r2SCAN+rVV10 run on unsupported (010) nanosheet comprising 4 cationic layers of antipolar Pbca-ZrO2, pristine surface, indexed using lattice parameters 10.1, 5.3 and 5.1 Å (remark: not checked against measurements) finished: ⟨M–O⟩ bond length of 2-coordinated surface O atoms = 1.96 Å, average Bader charge of surface O_2c = -1.22 e, ⟨M–O⟩ bond length of 3-coordinated surface O atoms = 2.10 Å, average Bader charge of surface O_3c = -1.34 e, ⟨M–O⟩ bond length of 4-coordinated surface O atoms = 2.26 Å, average Bader charge of surface O_4c = -1.38 e
r2SCAN+rVV10 run on isolated slab with 5 metal-atom layers built from bulk P21/c Hf0.5Zr0.5O2 in the (-111) orientation, alternating planes of hafnium and zirconium, subjected to a biaxial strain of -3%, pristine surfaces (remark: not checked against measurements) finished: average M–O_2c bond length at the lower-vacuum-level surface = 1.96 Å, average Bader charge of 2-fold cation-coordinated oxygen at the lower-vacuum-level surface = -1.21 e, average M–O_3c bond length at the lower-vacuum-level surface = 2.11 Å, average Bader charge of 3-fold cation-coordinated oxygen at the lower-vacuum-level surface = -1.32 e, average M–O_4c bond length at the lower-vacuum-level surface = 2.16 Å, average Bader charge of 4-fold cation-coordinated oxygen at the lower-vacuum-level surface = -1.35 e
r2SCAN+rVV10 run on unsupported (001) nanosheet of 4 cation layers taken from the θ polymorph of Al2O3 (C2/m), pristine surface, indexed using lattice parameters 11.8, 2.9 and 5.6 Å (remark: not checked against measurements; it may have no barrier to the lower form; only metastable) finished: ⟨M–O⟩ bond length of 2-coordinated surface O atoms = 1.77 Å, average Bader charge of surface O_2c = -1.64 e, ⟨M–O⟩ bond length of 3-coordinated surface O atoms = 1.91 Å, average Bader charge of surface O_3c = -1.65 e
r2SCAN+rVV10 run on a free-standing (001) film of 6 cation layers cut from polar orthorhombic (Pca21) HfO2, polar axis c, with 1 × (OH⁻ added on the positive face and H⁺ added on the negative face) per 26 Å² cell (remark: not checked against measurements) finished: avg. O bond length (O CN = 2, positive polar face) = 1.99 Å, ⟨q_Bader⟩ of O_2c at the positive polar surface = -1.28 e, avg. O bond length (O CN = 4, positive polar face) = 2.20 Å, ⟨q_Bader⟩ of O_4c at the positive polar surface = -1.36 e, average cation–OH bond length for 2-fold coordinated OH on the positive polar surface = 2.23 Å, average Bader charge of OH coordinated to 2 cations on the positively polarized surface = -0.70 e